First-principles data

At the rev-vdW-DF2 level, H elimination from cyclo[CH<sub>2</sub>CHCHCHCHCH]* to give C<sub>6</sub>H<sub>6</sub>* and H* on the (111) facet of Mo (remark: not checked against measurements) shows a reaction energy E<sub>rxn</sub>, non-interacting separate adsorbates of -0.60 eV. At the optB88-vdW//rev-vdW-DF2 level, *CH<sub>3</sub>C(C)CHC(CH<sub>2</sub>)CH<sub>2</sub> + *O → *CH<sub>3</sub>C(C)CC(CH<sub>2</sub>)CH<sub>2</sub> + *OH on Ru(10-15) (remark: not checked against measurements) shows a reaction energy E<sub>rxn</sub>, non-interacting separate adsorbates of 0.56 eV. At the HSE06-D3(BJ)//r²SCAN+rVV10 level, the reaction Mo(cht)(CO)3 → Mo(cht)(CO)2* + CO (Mo(cht)(CO)3 = tricarbonyl(cycloheptatriene)molybdenum) at a full inhibitor layer of (dimethylamino)trimethylsilane (bound by SiMe3(NMe2) + H* → SiC3H9* + C2H7N; 2.8 per nm²) on a-SiO<sub>2</sub> slab with 4.1 surface OH per nm² (supercell area of 1.45 nm²) (remark: not checked against measurements; a spectator ligand has slipped on or left its metal; one patch of a glass that a learned potential made; the slab has a lower form) shows a ΔE<sub>r</sub> for forming the adsorbed products from the non-interacting reactants of 2.08 eV. According to r²SCAN+rVV10, the etch step *RhF + *F → RhF2(g) (the Rh is an adatom, and takes F from the terrace) on Rh(111) with a terrace F coverage of 1.0 nm⁻² (cell area 0.99 nm²) (remark: not checked against measurements; r2SCAN+rVV10's magnetism here may be an artefact; the open-shell product is less sure) has a ΔE<sub>rxn</sub> (to separated products) of 3.20 eV and an energy of the desorbed gaseous product relative to its adsorbed state of 3.57 eV. According to optB88-vdW//rev-vdW-DF2, the reaction Ir(cod)(Cp)* + H* → Ir(cod)* + CpH* on Ir(111) (cod: 1,5-cyclooctadiene) (remark: this method puts whole depositions too far uphill) has a reaction energy E<sub>rxn</sub>, non-interacting separate adsorbates of -2.50 eV. According to rev-vdW-DF2//r²SCAN+rVV10, the reaction O-[C2H6ClSi]* + MoCl5 → O-MoCl4* + [C2H6ClSi]Cl at a full inhibitor layer of dichlorodimethylsilane (bound by SiMe2Cl2 + H* → SiC2H6Cl* + HCl; 3.6 per nm²), less one molecule per cell, on a-Al<sub>2</sub>O<sub>3</sub> slab with 7.2 surface OH per nm² (supercell area of 1.11 nm²) (remark: not checked against measurements; one patch of a glass that a learned potential made; the slab has a lower form) has a ΔE<sub>r</sub> for forming the adsorbed products from the non-interacting reactants of -0.70 eV. At the optB88-vdW//r²SCAN+rVV10 level, the reaction HfCl4 → HfCl3* + Cl* (opening one of the surface's Si-N bonds) on Si<sub>3</sub>N<sub>4</sub> (amorphous, 4.3 F and 4.3 NH per nm² of surface) (supercell area of 1.16 nm²) (remark: not checked against measurements; its edge-sharing tetrahedra may be unusually reactive; one patch of a glass that a learned potential made; the slab has a lower form) shows a ΔE<sub>r</sub> for forming the adsorbed products from the non-interacting reactants of -0.49 eV. At the optB88-vdW//r²SCAN+rVV10 level, the reaction Ru(PhEt)(Et-chd) → Ru(PhEt)* + Et-chd* (Ru(PhEt)(Et-chd) = (1-ethyl-1,4-cyclohexadiene)(ethylbenzene)ruthenium) on clean (110) surface of tungsten (supercell area of 1.13 nm²) (remark: not checked against measurements) shows a ΔE<sub>r</sub> for forming the adsorbed products from the non-interacting reactants of -5.35 eV. According to RPBE//rev-vdW-DF2, the reaction iPr-dad* → 2 CH3CH(CH3)NCH* on Ni(111) (iPr-dad: 1,4-diisopropyl-1,4-diazabutadiene) (remark: not checked against measurements) has a reaction energy E<sub>rxn</sub>, non-interacting separate adsorbates of -0.33 eV. According to RPBE//rev-vdW-DF2, CF<sub>3</sub>C(O)CC(O)CF(O)O* → CF<sub>3</sub>C(O)CC(O)CFO* + O* on Cu(111) (remark: not checked against measurements) has a reaction energy E<sub>rxn</sub>, non-interacting separate adsorbates of -0.66 eV.